formula & theory & remark & result \\
\hline
P-3m1 SrMg$_{2}$N$_{2}$(0001) on P6$_{3}$/mmc YSF(0001) & r2SCAN+rVV10 with HSE06 band edges & - & VBO (SrMg$_{2}$N$_{2}$ − YSF) 1.61 eV; CBO (SrMg$_{2}$N$_{2}$ − YSF) 1.02 eV \\
Pnnm NiSb2(010) on Pnma BaCu2Se2(001) & r2SCAN+rVV10 & - & minimum interfacial distance 2.46 angstrom; potential step due to the interface dipole -0.494 eV \\
P-3m1 MgO2H2(0001) on F-43m InP(111)A, fit 2 & r2SCAN+rVV10 with HSE06 band edges & - & VBO (MgO$_{2}$H$_{2}$ − InP) -2.86 eV; CBO (MgO$_{2}$H$_{2}$ − InP) 2.30 eV \\
GaSb/In$_{0.625}$Al$_{0.1875}$Ga$_{0.1875}$As$_{0.5}$Sb$_{0.5}$ heterojunction on GaSb(001) & HSE06 with spin–orbit coupling & - & VBO (GaSb − In$_{0.625}$Al$_{0.1875}$Ga$_{0.1875}$As$_{0.5}$Sb$_{0.5}$) 0.300 eV; calculated band gap of GaSb 0.589 eV \\
F-43m BN(110) on I4$_{1}$/amd TiO$_{2}$(112), lattice match 2 & r2SCAN+rVV10 with HSE06 band edges & - & VBO (BN − TiO$_{2}$) 1.44 eV; CBO (BN − TiO$_{2}$) 3.64 eV \\
Pnma NiGe(101) on R-3m Ba2NF(0001) & r2SCAN+rVV10 with HSE06 band edges & this method failed a lab check: a barrier's change between two metals on one substrate & electron Schottky barrier 1.25 eV; hole Schottky barrier 0.589 eV \\
Ni(001) on LiNbO3(11−20) (lithium niobate structure) & r2SCAN+rVV10 & - & film–substrate separation 1.56 angstrom \\
P-4m2 InGaP$_{2}$(100) [zincblende (110)] contacted by I4/mmm Y$_{2}$BiO$_{2}$(103) & r2SCAN+rVV10 with HSE06 band edges & this method failed a lab check: a barrier's change between two metals on one substrate & electron Schottky barrier 1.21 eV; hole Schottky barrier 0.569 eV \\
Ca3Ba on amorphous HfO2 & r2SCAN with HSE06 band edges & a learned potential made the glass; doubtful & hole Schottky barrier 4.58 eV \\
stack of two Ta$_{4}$Co$_{2}$PdSe$_{12}$ monolayers & r2SCAN+rVV10 & - & k$_{n}$ 65.8 GPa/nm; tangential stiffness 16.9 GPa/nm; vdW gap between facing atomic planes 1.27 angstrom \\
Pm-3m NiAl(110) on C2/c GdNbO4(010), fit 2 & r2SCAN+rVV10 & this method failed a lab check: work of separation & work of separation (WoS) 0.730 J/m² \\
stack of two NbSe$_{2}$Cl$_{2}$ monolayers & r2SCAN+rVV10 & this method failed a lab check: work of separation & reversible work of separation per unit interface area 0.233 J/m² \\
R-3m Sb2Te2Se(0001) on Cmc21 ZrGeTe4(010) & r2SCAN+rVV10 with HSE06 band edges & - & VBO (Sb$_{2}$Te$_{2}$Se − ZrGeTe$_{4}$) -0.0103 eV; CBO (Sb$_{2}$Te$_{2}$Se − ZrGeTe$_{4}$) -0.442 eV \\
Fm-3m RbCl(110) on P2$_{1}$/m ZrSe$_{3}$(001) & r2SCAN+rVV10 with HSE06 band edges & - & VBO (RbCl − ZrSe$_{3}$) -1.41 eV; CBO (RbCl − ZrSe$_{3}$) 3.94 eV \\
Pnma TcP$_{3}$(100) on top of Pmc2$_{1}$ AlGaN$_{2}$(010) [wurtzite (10-10)], lattice match 3 & r2SCAN+rVV10 & - & work of separation (WoS) 1.57 J/m²; minimum interfacial distance 1.75 angstrom; potential step due to the interface dipole 0.642 eV \\
P2$_{1}$/c SrBiO$_{3}$(011) on top of Pmc2$_{1}$ InGaN$_{2}$(100) [wurtzite (11-20)] & r2SCAN+rVV10 & - & work of separation (WoS) 1.29 J/m²; minimum interfacial distance 2.13 angstrom; potential step due to the interface dipole -1.31 eV \\